DFT results

Crystal & Symmetry & Case & Method & Remark & Result \\
\hline
ReMoTe4 & Pm & - & GGA-PBE & - & theoretical band gap E$_g$ 0.0 eV \\
α-Ge$_3$N$_4$ & - & - & PBE+D3(BJ) & doubtful & hole eff. mass (directional harmonic avg.) 1.384 mₑ \\
HfSiC$_2$ & P6$_3$mc, no. 186 & in the unit cell of TiSiC$_2$ & GGA-PBE & - & average nearest-neighbour interatomic distance 1.906 angstrom; mean Hf-site bond distance (CN = 4) 2.071 angstrom \\
VSnPtSe6 & P3m1 & +1.5% uniaxial strain along [11-20] & rev-vdW-DF2 & - & cell parameter a 3.718 angstrom; cell length c 16.83 angstrom; ρ 6.845 g cm⁻³; average nearest-neighbour interatomic distance 2.593 angstrom; shortest V–X distance (X in the first shell) 2.551 angstrom; maximum distance from V to its first-shell neighbors 2.585 angstrom \\